Computed values

Compound, Space group, System, measured, Method, Lattice thermal conductivity along c at 300 K by the Boltzmann equation in HSE06 [W/(m K)]
ordered Mg₀.₈Zn₀.₂Se, No. 4, "temperature: 300, grain: 20", -, HSE06 hybrid DFT, 11.01
AgAl3As2Te2, P-4m2, temperature: 300, -, HSE06 hybrid DFT, 1.49
ScInS₃ (scandium indium sulfide), No. 161, temperature: 300, -, HSE06 hybrid DFT, 3.47
Zn₂TiON₂, No. 36, temperature: 300, -, HSE06 hybrid DFT, 29.85
Li4OsH6, R-3c, temperature: 300, -, HSE06 hybrid DFT, 5.34
ordered Sc₀.₂₅Al₀.₇₅N, No. 31, temperature: 300, -, HSE06 hybrid DFT, 68.19
CuIn2AsS2, I-4m2, temperature: 300, -, HSE06 hybrid DFT, 5.72
HfZrO4, P21/c, temperature: 300, -, HSE06 hybrid DFT, 15.97
CuGaSeS, No. 25, temperature: 300, -, HSE06 hybrid DFT, 7.26
FeSi-type ruthenium monosilicide, -, temperature: 300, -, HSE06 hybrid DFT, 19.62
alpha-aluminum(III) oxide, -, temperature: 300, "thermal conductivity 38.9 W/(m K) (corundum, along c, 298 K)", HSE06 hybrid DFT, 38.11
SrZn₂As₂ (strontium zinc arsenide), No. 164, temperature: 300, -, HSE06 hybrid DFT, 3.32
MgTe, F-43m, temperature: 300, -, HSE06 hybrid DFT, 17.63
Mg₂ZnO₃ (magnesium zinc oxide), No. 71, temperature: 300, -, HSE06 hybrid DFT, 15.99
Ba3Zn3(TeO6)(PO4)2, P321, temperature: 300, -, HSE06 hybrid DFT, 2.16
MgCdZn₂O₄ (magnesium cadmium zinc oxide), No. 121, temperature: 300, -, HSE06 hybrid DFT, 14.90
Cu₂CdSiSe₃S, No. 31, temperature: 300, -, HSE06 hybrid DFT, 3.24
PdTeICl, No. 2, temperature: 300, -, HSE06+D3, 1.40
Sc₂GeTe₄, No. 12, temperature: 300, -, HSE06 hybrid DFT, 1.01
BaTe₂O₆, No. 63, temperature: 300, -, HSE06 hybrid DFT, 1.87
Ag2InBS4, I-4, temperature: 300, -, HSE06 hybrid DFT, 0.69
Ag₂HgSiTe₂Se₂, No. 5, temperature: 300, -, HSE06 hybrid DFT, 0.50
Ga₂SiSe, No. 122, temperature: 300, -, HSE06 hybrid DFT, 9.96
Cd₂Zn₂Te₃Se, No. 5, temperature: 300, -, HSE06 hybrid DFT, 5.50
Cs₂SnAs₂ (cesium tin arsenide), No. 72, temperature: 300, -, HSE06 hybrid DFT, 1.28
ordered CdSe₀.₈S₀.₂, No. 44, temperature: 300, -, HSE06 hybrid DFT, 8.98
barium metagermanate, No. 19, temperature: 300, -, HSE06 hybrid DFT, 1.02
germanium disulphide, No. 137, temperature: 300, -, HSE06+D3, 1.58
pyroxene-type BiGaO₃, -, temperature: 300, -, HSE06 hybrid DFT, 1.68
lithium orthoarsenate, No. 31, temperature: 300, -, HSE06 hybrid DFT, 16.85
magnesium zirconium trioxide, No. 148, temperature: 300, -, HSE06 hybrid DFT, 8.77
Cs₂CdSnTe₄ (cesium cadmium tin telluride), No. 121, temperature: 300, -, HSE06 hybrid DFT, 1.09